First-principles data

compound	symmetry	case	functional	result
cubic HfIr₂Mn	Fm3̄m, no. 225	Rh dopant on an Ir site (Rh_Ir), 1 of 16 replaced	r²SCAN	density of states within about 0.4 eV of the Fermi energy 0.260 states/eV per atom; spin polarization near the Fermi level 41.67 %; M_tot per cell 40.05 μ_B; largest atomic spin magnetic moment 4.156 μ_B
hexagonal Pb₃SbZr₅	P6₃/mcm, no. 193	-	LDA	density of states within about 0.4 eV of the Fermi energy 0.532 states/eV per atom
tetragonal BiNi₁₂Sn₃	P4/mmm, no. 123	Zn dopant on a Ni site (Zn_Ni) (site 3 of 5), 8.33% Zn substitution	PBEsol	density of states within about 0.4 eV of the Fermi energy 0.692 states/eV per atom
Ca2Pd3AuGa4	P-4m2	neutral Pd-on-Ga antisite (site 3 of 3), 30-atom cell	MS-B86bl	density of states within about 0.4 eV of the Fermi energy 0.457 states/eV per atom